Calculations on TaW [Cmmm] with DFT-PBE yield an a of 3.240 Å, a b-axis lattice constant of 4.616 Å, a c lattice constant of 4.558 Å, a ρ of 17.77 g/cm3, an average nearest-neighbor distance ⟨d_NN⟩ of 2.796 Å and a smallest separation between any tungsten atom and another atom of 2.796 Å. With DFT-PBE, we obtain for an ultrathin sheet of GeS (germanium(II) sulfide) an ionization potential of 4.91 eV. With PBE+U, we obtain for Eu₃Pd₂₀Si₆ [Fm3̄m] a net magnetization of 0.72 μB per atom. Calculations on Al2PAs [P3m1] with PBEsol0 yield a calculated E_g of 2.58 eV. With MACE-MPA-0 (machine-learned potential), we obtain for NiPbS2 [P-3m1] (remark: doubtful: it relaxed to a cell whose proportions differ from the given one's by over 8%; without LO-TO splitting) a highest phonon wavenumber at q = 0 (without LO–TO splitting) of 227 1/cm. Calculations on TiF₂Cl₂ [Cmmm] (under biaxial strain of +1% in the (010) plane) with DFT (LDA) (remark: doubtful) yield an effective mass of electrons of 1.42 m0. Calculations on ZnV2O6 [C2/m] (+2.4% biaxial strain in the (100) plane) with DFT-PBE (remark: doubtful: this method may have relaxed the cell to another structure than the given one) yield a ΔE vs. the undeformed cell of 8.803 meV atom⁻¹ and an average in-plane stress (tensile positive) of 4.535 GPa. Calculations on PbSi₅N₈ [Pm] with GFN1-xTB (tight binding) (remark: without LO-TO splitting) yield a highest phonon wavenumber at q = 0 (without LO–TO splitting) of 968 1/cm. Calculations on Li₂Zn₂PAs [R3m] (under biaxial strain of +3.6% in the (0001) plane) with DFT-PBE yield a calculated direct band gap of 0.624 eV. With DFT-PBE, we obtain for TiCrC [P3m1] a formation energy per atom of -0.39 eV/atom. With DFT-PBE, we obtain for a sheet of InGaSSe (+2% uniaxial strain along a shortest lattice vector) a calculated E_g of 1.27 eV. Calculations on MgCdHfGeO6 [R3] with DFT-PBE (remark: doubtful: it includes the strain energy of another functional's geometry) yield a formation energy per atom of -2.23 eV/atom. Calculations on Ta₅ZrC₃Si₃ [Cm] with DFT-PBEsol yield a ρ of 11.03 g/cm3, an average nearest-neighbor distance ⟨d_NN⟩ of 2.264 Å, an a of 19.87 Å, a b-axis lattice constant of 3.135 Å, a c lattice constant of 5.544 Å and a lattice angle β of the conventional cell of 103.3 °. Calculations on AuCuSn₂ [Pnnm] (-1% axial strain in the [001] direction) with DFT-PBE yield a mean atomic volume of 21.6 A^3/atom. Calculations on YSc₅N₆ [P3̄m1] with DFT-PBEsol yield a mean atomic volume of 11.7 A^3/atom. With DFT (LDA), we obtain for IrMoO₄ [Cmmm] (P = 5 GPa) (remark: not the ground state) a total density of states (TDOS) at E_F of 0.527 states/eV per atom and a max. atomic spin moment m_s of 0.000 Bohr magnetons. Calculations on In₂Al₂SbAs₃ [Pm] with optB88-vdW (remark: doubtful: it includes the strain energy of another functional's geometry) yield a formation energy per atom of -0.30 eV/atom. With PBE+D3(BJ), we obtain for NbWS₂Se₂ [P3m1] a mean atomic volume of 19.2 A^3/atom. Calculations on AlB₃N₄ [Imm2] (P = 2 GPa) with PBE+D3 (remark: doubtful) yield a m_h* (harmonic average over directions) of 1.131 m0. With DFT-PBEsol, we obtain for Ag₃Cu₃In₂ [Pm] an electronic density of states near the Fermi level (within about 0.2 eV) of 0.301 states/eV per atom. With DFT-PBEsol, we obtain for CsTaS₃ [P6₃mc] (+2% (0001) biaxial strain, out-of-plane dimension fixed) a ΔE vs. the undeformed cell of 2.520 meV atom⁻¹ and an average in-plane stress (tensile positive) of 0.695 GPa. Calculations on Li₂HOCl [Pnma] with DFT-PBEsol yield a mean atomic volume of 14.5 A^3/atom. Calculations on In₅GaN₆ [Cm] with DFT-r2SCAN (remark: doubtful: it includes the strain energy of another functional's geometry) yield a formation energy per atom of -0.15 eV/atom. Calculations on cubic perovskite CsCdF3 [Pm-3m] with DFT-HSE06 yield a calculated direct band gap of 6.774 eV.